* SiGe4C (space group P3m1): vdW-DF3-opt2 calculated band gap 0.00 eV